Calculated properties

According to GGA-PBE, monoclinic AlAsIn₂Sb₂ (space group Pm, No. 6) (+1% (010) biaxial strain) has a longest Al bond length in the first coordination shell of 2.747 Å and a perpendicular strain ε_⊥ along the (010) normal of -0.604 %. At the LDA level, orthorhombic Al₄As₅Ga (space group Imm2, No. 44) (+1% uniaxial strain parallel to [001]) shows a longest Al bond length in the first coordination shell of 2.447 Å and a ⟨ε_⊥⟩ of -0.328 %. At the GGA-PBE level, orthorhombic Al₂CsGe₂La (space group Pmm2, No. 25) shows a longest Al bond length in the first coordination shell of 2.759 Å. According to GGA-PBEsol, monoclinic Al₃As₅Ga₃N (space group Pm, No. 6) (-2.4% uniaxial strain parallel to [001]) has a longest Al bond length in the first coordination shell of 2.408 Å and a ⟨ε_⊥⟩ of 0.672 %. At the GGA-PBEsol level, monoclinic Al₃CoCuNi (space group Pm, No. 6) (-0.75% (010) biaxial strain) shows a longest Al bond length in the first coordination shell of 3.039 Å and a perpendicular strain ε_⊥ along the (010) normal of 0.993 %. According to GGA-PBEsol, orthorhombic Al₂CoTa (space group Fmmm, No. 69) has a longest Al bond length in the first coordination shell of 2.755 Å. At the GGA-PBE level, orthorhombic Al₇Ni (space group Cmmm, No. 65) (-3% uniaxial strain parallel to [100]) shows a longest Al bond length in the first coordination shell of 3.233 Å and a ⟨ε_⊥⟩ of 1.259 %. According to GGA-PBE, monoclinic AlGa₅N₆ (space group Cm, No. 8) (+4.5% (100) biaxial strain) has a longest Al bond length in the first coordination shell of 1.981 Å and a perpendicular strain ε_⊥ along the (100) normal of -2.370 %. At the GGA-PBE level, orthorhombic Al₃La₂O₉Y (space group Cmmm, No. 65) (+1.6% (001) biaxial strain) shows a longest Al bond length in the first coordination shell of 1.942 Å and a perpendicular strain ε_⊥ along the (001) normal of -1.118 %. At the r²SCAN level, monoclinic AlN₄Sc₂Y (space group Cm, No. 8) (-1.5% (100) biaxial strain) shows a longest Al bond length in the first coordination shell of 2.148 Å and a perpendicular strain ε_⊥ along the (100) normal of 0.593 %. At the r²SCAN level, TiPtCuAl3 (space group Amm2) shows a longest Al bond length in the first coordination shell of 2.841 Å. At the r²SCAN level, monoclinic AlIn₅P₆ (space group Cm, No. 8) (+1.5% uniaxial strain parallel to [001]) shows a longest Al bond length in the first coordination shell of 2.431 Å and a ⟨ε_⊥⟩ of -0.511 %. According to r²SCAN, orthorhombic AlO₃Y (space group Imma, No. 74) (-2.25% uniaxial strain parallel to [100]) has a longest Al bond length in the first coordination shell of 1.919 Å and a ⟨ε_⊥⟩ of 0.481 %. According to GGA-PBEsol, orthorhombic Al₅InSb₆ (space group C222, No. 21) (+3.6% uniaxial strain parallel to [100]) has a longest Al bond length in the first coordination shell of 2.698 Å and a ⟨ε_⊥⟩ of -1.149 %. At the GGA-PBEsol level, monoclinic AlAs₃GaIn₂Sb (space group Cm, No. 8) (-4.5% uniaxial strain parallel to [100]) shows a longest Al bond length in the first coordination shell of 2.540 Å and a ⟨ε_⊥⟩ of 1.238 %. According to GGA-PBEsol, monoclinic Al₅CuNi₂Ru₂ (space group P2/m, No. 10) (+1.2% uniaxial strain parallel to [001]) has a longest Al bond length in the first coordination shell of 3.139 Å.